{"formula": "Mo₃S₅Se", "sg": "Cm, #8", "case": "nanosheet, 2 monolayers", "xc": "PBE+D3(BJ)", "remark": "doubtful", "electron affinity [eV]": 4.35}
{"formula": "BP", "case": "slab cut parallel to the (110) plane, thickness ≈ 11 Å, N substituted for the outermost P", "xc": "DFT (LDA)", "electron affinity [eV]": 4.92}
{"formula": "β-Si₃N₄", "case": "(0001)-oriented surface, 4.4 Å thin film", "xc": "DFT-PBE", "electron affinity [eV]": 4.66, "experiment": "Si3N4 (amorphous): electron affinity = 2.1 eV"}
{"formula": "cubic CaF₂", "case": "(111)-oriented surface, 9.2 Å thin film", "xc": "DFT-PBE", "electron affinity [eV]": 1.15}